DFT results

In2O3 in the amorphous phase, O atom (bonded to 3 In; 2.86 Å from the defect) at interstitial H (charge -1; as a hydroxyl; nearest metals In at 2.6 Å, In at 2.7 Å, In at 2.8 Å, In at 2.8 Å and In at 2.9 Å)
functional: HSE06 on r2SCAN geometries
remark: such values missed their lab check; a learned potential made the glass; metals trap two of the electrons, and in HSE06 such forms are almost never as stable as charge +1; includes a lasting rearrangement of the glass
oxygen-17 quadrupolar coupling C_Q: 2.50 MHz

Al3InAs4 (P-43m), Pd_Al, atomically ordered alloy
functional: HSE06
remark: less sure for a partly filled d or f shell
(+1/0) defect level above the top of the valence band: 0.42 eV
(+1/0) defect level below the bottom of the conduction band: 1.73 eV
(0/-1) defect level above the top of the valence band: 0.83 eV
(0/-1) defect level below the bottom of the conduction band: 1.32 eV
(-1/-2) defect level above the top of the valence band: 1.52 eV
(-1/-2) defect level below the bottom of the conduction band: 0.63 eV